First-principles data

amorphous Ga-Zn-O with Ga:Zn = 1:1, O atom (bonded to 2 Ga and 1 Zn; 2.71 Å from the defect) at an O vacancy holding one H (charge +1; as H on metal; the missing O was bonded to 2 Ga and 1 Zn; nearest metals Ga at 1.5 Å, Ga at 2.1 Å, Zn at 2.3 Å, Ga at 3.3 Å and Ga at 3.4 Å)
functional: DFT-r2SCAN
remark: not checked against measurements; a learned potential made the glass; without the cell's charged background, about 0.2 eV higher per unit of positive charge; with the core hole its sign may differ
ΔE<sub>B</sub>(O 1s, initial state) with respect to the pristine-film O average: -0.07 eV
initial-state oxygen 1s core-electron binding energy minus that of the same atom without the defect: 0.14 eV